{"formula": "Ca2NiC2", "sg": "P-3m1, no. 164", "case": "neutral nickel vacancy defect (Vac_Ni), 30-atom cell, from the pure elements", "xc": "rev-vdW-DF2", "remark": "doubtful: it includes the strain energy of another functional's geometry", "ΔE_f [eV]": 1.79}
{"formula": "(1 0 0)-oriented Y2RhSn surface", "sg": "P21/m, no. 11", "case": "5.8 Å film", "xc": "r²SCAN", "mean density of states in a window of roughly ±0.2 eV centred on E_F [states/eV per atom]": 0.790}